Simulation summary

Q: What does PBE give for C14 TaFe2?
A: The formation energy is -0.22 eV per atom.
Experiment gives it a formation enthalpy of -57.8 kJ/mol.

Task: estimate the PET-OMATPES (a learned potential that was trained on r2SCAN), at its own relaxed structure and not DFT's result for C15 LaRh2.
Answer: formation energy -0.73 eV per atom

Q: What does vdW-DF3-opt2 give for Cr2AlC MAX phase?
A: The formation energy is -0.21 eV per atom.

Task: estimate the revPBE result for CsCl-type TiOs.
Answer: formation energy -0.69 eV per atom

Q: What does PBEsol give for Ca2Ge [Pnma]?
A: The formation energy is -0.65 eV per atom.

Task: estimate the r2SCAN+D3 result for NdAlO3 [R-3c].
Answer: formation energy -3.64 eV per atom
Experimentally, it has a formation enthalpy of -1794.1 kJ/mol (perovskite, 298 K).

Q: What does HSE06 give for paraelectric SbSI [Pnma]?
A: The formation energy is -0.33 eV per atom.
When SbSI (phase not stated) is measured, the formation enthalpy is -25.4 kcal/mol (vapour pressure measurement).

Q: What does optB88-vdW give for Cs2Cd3Te4 [Ibam]?
A: The formation energy is -0.75 eV per atom.

Q: What does revPBE+D3 give for goslarite (ZnSO4·7H2O)?
A: The formation energy is -1.08 eV per atom.
In the lab, it shows a formation enthalpy of -3078.5 kJ/mol for ZnSO4(H2O)7 (goslarite, 298 K).

Task: estimate the BEEF-vdW result for Cr2(SO4)3 [R-3].
Answer: formation energy -1.47 eV per atom
In experiments on Cr2(SO4)3 (R-3), the formation enthalpy is -695.7 kcal/mol, or -1.775 eV/atom (298 K).

Q: What does PBEsol give for Cu2ZnSnSe4 [I-42m]?
A: The formation energy is -0.36 eV per atom.
When Cu2ZnSnSe4 (I-4) is measured, the formation enthalpy is -391.91 kJ/mol, or -0.50773 eV/atom (298 K, calorimetry from elements).

Q: What does rev-vdW-DF2 give for stannite Cu2ZnGeSe4?
A: The formation energy is -0.34 eV per atom.